Simulation summary

At the r2SCAN+rVV10 level, an isolated slab with 5 metal-atom layers built from bulk non-polar Pbcn HfO₂ in the (111) orientation (clean surfaces, biaxial strain ε = -3%, indices of the 4.9 × 5.7 × 5.2 Å bulk cell) (remark: not checked against measurements; it may have no barrier to the lower form; only metastable) shows a spacing between cation layers 1 and 2 (counted from the face with the higher vacuum level) of 3.185 Å, a spacing between cation layers 2 and 3 (counted from the face with the higher vacuum level) of 3.032 Å, a spacing between cation layers 3 and 4 (counted from the face with the higher vacuum level) of 2.964 Å and a spacing between cation layers 4 and 5 (counted from the face with the higher vacuum level) of 2.922 Å.
At the optB88-vdW//rev-vdW-DF2 level, the reaction Rh(acac)(CO)2* → Rh(acac)(CO)* + CO* on Rh(111) precovered with 3.8 CO per nm² (1.57 nm² cell, acac: acetylacetonate) (remark: the same calculation in rev-vdW-DF2 missed its lab check on clean surfaces' barriers) shows an activation barrier from the adsorbed reactant of 0.30 eV, an energy of the transition state relative to the gas-phase reactant of -3.28 eV and an energy of the transition state less that on the clean surface, both relative to the gas of -0.26 eV.
According to r²SCAN, a Ga atom (bonded to 4 O; 3.26 Å from the defect) at interstitial H (charge -1; as a hydroxyl; nearest metals Ga at 2.4 Å, Ga at 2.4 Å, Zn at 2.6 Å, Ga at 3.2 Å and Ga at 3.3 Å) in a-InGaZnO₄ obtained at a quenching rate of 3 K ps⁻¹ (remark: such values missed their lab check; a learned potential made the glass; it may ionize in a larger cell; metals trap two of the electrons, and in HSE06 such forms are almost never as stable as charge +1) has a quadrupole coupling C_Q of ⁷¹Ga of -23.8 MHz and a field-gradient asymmetry η of 0.48.
At the transition-state theory with Eckart tunneling on CCSD(T)//ωB97X-D3(BJ) level, the protonolysis reaction Ru(OH)F₄(g) + H₂O(g) → Ru(OH)₂F₃(g) + HF(g) (remark: the same calculation in ωB97M-V missed its lab check on rates; needs a change of spin, so may be far slower; overstated, as the saddle lies below the reactants; its basis overbinds saddles with such heavy atoms, so the barrier is probably too low) shows a log10 of the rate constant in cm³ molecule⁻¹ s⁻¹ (100 °C, quartet path, high-pressure limit) of -9.3, a log10 of the rate constant in cm³ molecule⁻¹ s⁻¹ (200 °C, quartet path, high-pressure limit) of -9.3, a log10 of the rate constant in cm³ molecule⁻¹ s⁻¹ (300 °C, quartet path, high-pressure limit) of -9.7 and a log10 of the rate constant in cm³ molecule⁻¹ s⁻¹ (400 °C, quartet path, high-pressure limit) of -10.2.
According to r2SCAN+rVV10, a bilayer of BiTeCl (Te-Bi-Cl from the bottom) with its upper layer shifted 5/6 of the cell's long diagonal from AbC CaB stacking (sites lettered from the bottom, anions in capitals, AbC AbC is at 1/3) (remark: not checked against measurements) has an energy relative to AbC AbC stacking of 57.84 meV per unit cell, an interlayer spacing between the facing atomic planes of 3.565 Å and an electrostatic potential step (vacuum above minus below) of -1944.5 mV.
According to r2SCAN ΔSCF, a Ga atom (neighbours O at 1.87, 1.89, 1.96, 1.97 and 2.03 Å; nearest metal Ga at 2.97 Å; 3.92 Å from the defect) at an O vacancy (charge +2; the missing O was bonded to 3 Ga; nearest metals Ga at 2.1 Å, Ga at 2.4 Å, Ga at 3.0 Å, Ga at 3.1 Å and Ga at 3.6 Å) in indium gallium oxide (amorphous, 1 In per 5 Ga) (remark: not checked against measurements; a learned potential made the glass; includes a lasting rearrangement of the glass; without the cell's charged background, about 0.2 eV higher per unit of positive charge) has a core-level Ga 2p binding-energy shift (relative to its element's mean in the defect-free film) of -0.37 eV.
At the rev-vdW-DF2 level, CH₃C(C)NH* dissociation into CH₃CNH* and C* on Pt(111) shows a C-C distance in the transition state (breaking bond) of 1.97 Å, a magnitude of the transition state's imaginary frequency (rigid slab) of 417 cm-1, a net Bader charge on the adsorbate in the transition state of -0.22 e and a zero-point correction to the forward barrier of -0.07 eV.
At the rev-vdW-DF2 level, CH₃CHCHC on Co/Si-terminated CoSi₂(110) (remark: this method missed its lab check) shows a formation energy (against CH4(g) and H2(g)) of 3.85 eV.
At the r²SCAN level, C on O's site next to interstitial Li in alpha-quartz SiO2 (P3221) (net spin 1 μB at charge +2 and 2 μB at charge +1, in a metastable form at charge +1) (remark: one charge is never the lowest (negative U); the pair isn't bound at some charges) shows a mass-weighted displacement ΔQ between the charge states (+2/+1) of 8.70 amu^½ Å and a largest displacement of an atom between the charge states (+2/+1) of 1.05 Å.
At the binary-encounter-Bethe (BEB) theory on G0W0 levels//ωB97X-D3(BJ) level, gaseous TeH(NiPr2) (name: (diisopropylamido)hydridotellurium) (remark: not checked against measurements) shows a total electron-impact ionization cross section at 10 eV of 0.963 Å², a total electron-impact ionization cross section at 12 eV of 2.10 Å², a total electron-impact ionization cross section at 15 eV of 5.11 Å², a total electron-impact ionization cross section at 20 eV of 11.1 Å², a total electron-impact ionization cross section at 30 eV of 19.4 Å² and a total electron-impact ionization cross section at 50 eV of 25.4 Å².
At the rev-vdW-DF2 level, an ordered monolayer of the phosphonic acid C11H26NO3P (R-PO(OH)2 → RPO3H* + ½ H2, R = 11-aminoundecyl) on bare RuAl(110) (3.99 molecules per nm², 1 per cell) (remark: this kind of calculation missed its lab check; r2SCAN+rVV10's magnetism here may be an artefact; such changes were mostly too negative) shows a change in work function on coating of -2.04 eV.
According to PBE0-D3(BJ)/SMD//B3LYP-D4, the aqueous cleavage of the Ge-Si bond of GeH2-Si on an edge of a ten-atom cage cut from silicon and capped with H, as on a (100) face, with Si elsewhere (a cluster model of SiGe) by OH⁻ (adduct-free direct pathway, 1 M etchant, 3 added explicit waters) (remark: this method missed its lab check) has a Gibbs energy of the reactant complex relative to the separated reactants (25 °C) of 30.5 kJ/mol, a Gibbs energy of the intermediate relative to the separated reactants (with the bond broken and a new group on the center, 25 °C) of 86.3 kJ/mol, a Gibbs energy of the second transition state relative to the separated reactants (H transfer, 25 °C) of 114.0 kJ/mol and a Gibbs energy of the product complex relative to the separated reactants (25 °C) of 60.6 kJ/mol.
According to r2SCAN+rVV10, the etch reaction CuCl2(s) + H2O(g) → CuCl(OH)(g) + HCl(g) of bulk CuCl2 (C2/m) has an overall reaction energy per atom removed of 2.76 eV.
According to r²SCAN, an Os substitutional on Ti in tetragonal SrTiO₃ (net magnetization 1 μB (q = +3), 2 μB (q = +2)) (remark: the carrier changes its orbital on the way; depends on the cell's size; may include a distortion of the host itself; from an extrapolated curve; such barriers missed their lab check, and real ones can be far lower) has a classical capture barrier from the configuration-coordinate curves (electron capture at charge +3) of 0.27 eV.
According to PW6B95-D3(BJ)//ωB97X-D3(BJ), the reactant complex of the gas-phase ligand exchange Ru(acac)2(CO)2 + AlH3 → RuH(acac)(CO)2 + AlH2(acac) (singlet; acac: acetylacetonate) (remark: not checked against measurements) has an enthalpy at 298 K relative to the separated reactants of -103.1 kJ/mol.
According to r2SCAN+rVV10, initially bare Au(100), after adsorbing 0.7 S per nm² (1.34 nm² cell) has a mean Bader charge before the modification (surface Au bonded to 1 S of the added atoms) of -0.05 e, a mean Bader charge after the modification (surface Au bonded to 1 S of the added atoms) of 0.06 e, a mean length of the intact back bonds to Au before the modification (surface Au bonded to 1 S of the added atoms) of 2.891 Å and a mean length of the intact back bonds to Au after the modification (surface Au bonded to 1 S of the added atoms) of 2.939 Å.
According to r2SCAN molecular dynamics, a primary O recoil in Si₂N₂O (sinoite structure, c < b < a, PKA bonded to 2 Si, 200-atom supercell, 0 K, recoil along [-0.15 1 0.99], 64° from the direction to a bonded neighbor, impact parameter 0.7 Å with the O atom 3.3 Å ahead, single trajectory, PKA energy 15.7 eV) has a distance of the struck atom from its site (at 28.48 fs) of 2.48 Å, a distance of the struck atom from its site (at 41.82 fs) of 2.91 Å, a distance of the struck atom from its site (at 62.89 fs) of 3.39 Å, a distance of the struck atom from its site (at 93.68 fs) of 3.16 Å, a distance of the struck atom from its site (at 138.55 fs) of 2.82 Å and a distance of the struck atom from its site (at 209.64 fs) of 2.67 Å.
At the r2SCAN on r2SCAN+rVV10 geometries level, the reaction Si-O + H2S → Si-SH + H-O of one molecule with one Si-O bond in non-crystalline SiOCN with 11 atom % H (represented by Si₄₀O₄₀N₁₈C₁₀H₁₄) (minimum encountered when sampling such bonds) (remark: barely checked against measurements; the glass is a bond-switching model; probably about 0.2 eV too low, to judge by coupled cluster on molecules) shows a transition-state energy (relative to the free gas and the empty glass) of 1.25 eV.
According to PBE0-D3(BJ)/SMD//B3LYP-D4 with no outer waters and a literature proton hydration energy, the aqueous equilibrium [Sr(C2H7O7P2)(H2O)7]⁺ ⇌ [Sr(C2H6O7P2)(H2O)5] + 2 H2O + H⁺ (ligand, in any protonation state: 1-hydroxyethane-1,1-diphosphonate) (remark: the same calculation in ωB97M-V/SMD missed its lab check; the method's mean absolute error on like measurements is 4.1 log units) has a pKa at 25 °C of -3.0.
At the r2SCAN+rVV10 level, the reaction Si-O + NH3 → Si-NH2 + H-O of one molecule with one Si-O bond in a-La₂Si₂O₇ (one representative site: d(Si–O) = 1.71 Å, attacked Si neighbors 4 O, leaving O neighbors 2 Si + 1 La, ∠Si–O–X = 88°, 127° from this bond) (remark: barely checked against measurements; a learned potential made the glass; other bonds change too; probably about 0.2 eV too low, to judge by coupled cluster on molecules; the search is unsure in glasses with a metal; the highest of 2 saddles; includes a lasting rearrangement of the glass; a higher saddle may lie on the way) shows a transition-state energy (relative to the free gas and the empty glass) of 1.96 eV.
According to LAK on r2SCAN geometries, an O atom (bonded to 2 Ga and 1 Zn; 3.79 Å from the defect) at interstitial H (charge -1; as a hydroxyl; nearest metals Ga at 2.4 Å, Ga at 2.5 Å, Zn at 2.8 Å, Ga at 2.9 Å and Ga at 3.0 Å) in gallium zinc oxide (amorphous, 5 Ga per 1 Zn) (remark: such values missed their lab check; a learned potential made the glass; metals trap two of the electrons; includes a lasting rearrangement of the glass) has a quadrupole coupling C_Q of ¹⁷O of 5.49 MHz.
At the RPBE on r2SCAN geometries level, an extra V atom in amorphous Ta50C25N25 (relaxed from the largest voids, mean over sites) (remark: the same calculation in r2SCAN missed its lab check; a learned potential made the glass; the glass settled further at some sites; single hops understate the barrier to diffusion) shows a barrier of the easiest single hop of 2.25 eV.
At the LAK on r2SCAN geometries level, a Zn atom (bonded to 4 O; 2.43 Å from the defect) at interstitial H (charge -1; as a hydroxyl; nearest metals Zn at 2.2 Å, Zn at 2.4 Å, Zn at 2.4 Å, Zn at 2.4 Å and Zn at 2.8 Å) in gallium zinc oxide (amorphous, 1 Ga per 5 Zn) (remark: such values missed their lab check; a learned potential made the glass; it may ionize in a larger cell; metals trap two of the electrons, and in HSE06 such forms are almost never as stable as charge +1; includes a lasting rearrangement of the glass) shows a quadrupole coupling C_Q of ⁶⁷Zn of -17.7 MHz.
According to RPBE ΔSCF on r2SCAN+rVV10 geometries, an N atom (in C12H31MoN4, which has no bond to the surface; bonded to C and Mo; one of 2 alike) of reacted Mo(NtBu)2(NMe2)2 (turned into C12H31MoN4 (with H from the slab, with no bond to the surface)) on Ru(0001), with a full layer of H in fcc hollows (coverage 0.63 per nm²) (remark: not checked against measurements; other products may be lower; a charge-transfer final state, so the main line may lie higher) has a core-level N 1s binding-energy shift (relative to N bonded to C and Mo in gaseous Mo(NtBu)2(NMe2)2, after adding the adsorbate-free surface's work function) of 0.47 eV.